{"formula": "orthorhombic BiP (bismuth phosphide)", "sg": "Pnma, orthorhombic", "case": "0.5 GPa", "xc": "MACE-MPA-0 (machine-learned potential)", "relative enthalpy ΔH vs. the C2/m polymorph [meV per atom]": 39.38}
{"formula": "orthorhombic NbWMo", "sg": "Cmme, orthorhombic", "case": "16 GPa", "xc": "SCAN", "remark": "doubtful: it includes the strain energy of another functional's geometry", "relative enthalpy ΔH vs. the C2/m polymorph [meV per atom]": 10.79}